Calculated properties

Task: estimate the r2SCAN+rVV10 result for CuS2O5 [C2/c].
Answer: shear modulus G 9.6 GPa, Young's modulus 25.2 GPa, Poisson's coefficient ν 0.32, crystallographic density D$_x$ 3.20 g/cm^3, bulk modulus 21.0 GPa and universal anisotropy 3.4

Task: estimate the r2SCAN+U result for Cl6 K3 U1 [P2<sub>1</sub>/c, No. 14].
Answer: centroid of the occupied Cl 3p PDOS (E$_{VBM}$ = 0) -4.05 eV